Computed values

1. Ca2IrPt3Al4 [C222], Sn substituting for Al (site 1 of 3), 1 in 12: HSE06 electronic density of states near the Fermi level (within about 0.4 eV) 0.321 states/eV per atom
2. Sn3PtS5Te3 [Cm], neutral O interstitial, 24-atom cell: HSE06+D3(BJ) electronic density of states near the Fermi level (within about 0.4 eV) 0.102 states/eV per atom
3. MAX-phase Ti₂GaN: r2SCAN electronic density of states near the Fermi level (within about 0.4 eV) 0.414 states/eV per atom
4. ZrSn₃S₆Te₂ [Cm], Br on the S site (BrS) (site 2 of 4), sublattice concentration 1/12: r²SCAN+SOC electronic density of states near the Fermi level (within about 0.4 eV) 0.227 states/eV per atom
5. Ti₈Co₅Ir₃ [I4/mmm]: PBEsol electronic density of states near the Fermi level (within about 0.4 eV) 0.987 states/eV per atom, spin polarization around the Fermi energy 17.03 %, max. atomic spin moment m_s 1.153 μB
6. NbMoCo₄ [P6̄m2], Ir on the Co site (IrCo) (site 2 of 3), sublattice concentration 1/24: BEEF-vdW (remark: doubtful: the cells may be in different spin or electronic states, so their differences needn't come from the stated change) electronic density of states near the Fermi level (within about 0.4 eV) 1.482 states/eV per atom
7. Ru5Ir [P-62m], neutral Ru vacancy (next to 2 Ir and 10 Ru), 36-atom cell: HISS electronic density of states near the Fermi level (within about 0.4 eV) 0.650 states/eV per atom
8. Yb₇Au₃ [P6₃mc]: r2SCAN (remark: doubtful) electronic density of states near the Fermi level (within about 0.4 eV) 6.514 states/eV per atom